Calculated properties

inverse Heusler RhFe2Ge was studied in r2SCAN, where its net moment equals 1.36 μB/atom. Within r2SCAN, hexagonal Pb5Mg (space group P-6m2) is found to have a density of 9.83 g/cm³, an energy above competing phases of 89 meV/atom, a cohesive energy of 2.59 eV/atom and a states at Fermi level of 0.48 per eV per atom. cubic potassium auride (space group Fm-3m) was studied in PBE, where its net moment equals 0.00 μB/atom. Within r2SCAN+D4, triclinic Rh2TeBr4Cl (space group P-1) is found to have a volume of 25.2 Å³/atom. tetragonal TiThAsH (space group P4/nmm) was studied in PBEsol, where its calculated band gap equals 0.00 eV. Within r2SCAN, hexagonal Ga8SrLi3 (space group P6/mmm) is found to have an energy of formation of -0.35 eV/atom. Within r2SCAN, orthorhombic Ti2GaNaO6 (space group Amm2) is found to have an energy of formation of -2.79 eV/atom. Within r2SCAN, orthorhombic Cs2SiP2 (space group Ibam) is found to have a net moment of 0.00 μB/atom. Within r2SCAN+rVV10, tetragonal Cd3Li8K8S11 (space group I-4m2) is found to have a net moment of 0.00 μB/atom. CsTaB2O6 (space group Cc) was studied in HSE06, where its calculated band gap equals 5.13 eV. Within HSEsol, NaMoSe2 (space group P-1) is found to have a net moment of 0.00 μB/atom. rhombohedral W2ON2 (space group R3m) was studied in r2SCAN+rVV10, where its volume equals 10.9 Å³/atom.